Calculated properties

Crystal; Space group; System; Theory; Largest Ga–ligand distance in the first coordination shell [angstrom]; Perpendicular strain ε_⊥ along the (001) normal [%]
Ga3InN2As2; Pm; +1.5% biaxial strain in the (001) plane; PBEsol; 2.072; -1.224